Simulation summary

| formula | symmetry | method | result |
|---|---|---|---|
| (101)-oriented AgCu2PSe4 surface | I-4 | r2SCAN | surface energy 0.25 J/m² |
| V2WRe | Fm-3m | r2SCAN | bulk modulus 284 GPa |